GGA-PBEsol gives vacancy-ordered double perovskite Cs2MoCl6 in Fm-3m a highest spin magnetic moment among all atomic sites of 1.589 μB. GGA-PBEsol predicts that the (001) surface of Pd4Se in P-421c (11.3 Å thick layer) has a mean nearest-neighbour distance of 2.445 Å, a slab thickness between the outermost nuclei of 9.763 Å and a shortest nearest-neighbor distance of 2.412 Å.